DFT results

PET-OMat-S (machine-learned potential) predicts that SrCuInSeS2 (Cmc21) has a ΔEf of -0.9 eV/atom. GAM predicts that Ba2Mg4SbAsBi2 (Cm) has a ΔEf of -0.2 eV/atom. LDA gives PdMoHf2 (P4/mmm) (remark: doubtful: it includes the strain energy of another functional's geometry) a ΔEf of -0.5 eV/atom. HSE06 predicts that Hf3ZrSe4H8 (R3m) has a ΔEf of -0.9 eV/atom. r2SCAN predicts that RuNb3Ta5 (Imm2) has a ΔEf of -0.1 eV/atom. SCAN predicts that Mg7CdSi4 (P-43m) has a ΔEf of -0.1 eV/atom. PET-OMAD-S (machine-learned potential) gives InTi3 (Pm-3m) a ΔEf of -0.2 eV/atom. SevenNet-0 (machine-learned potential) predicts that Ti6Ru4CuRh (I4/mmm) has a ΔEf of -0.7 eV/atom.